With PBEsol, we obtain for the AgCu9 (110) surface (#123) (3.7 Å film) a γ_surf of 1.67 J/m².

Calculations on selenium substituting for sulfur (SeS) (4-fold site) in BiSbOS2 (#67) (1 in 12) with LDA yield a theoretical HOMO-LUMO gap of 0.133 eV.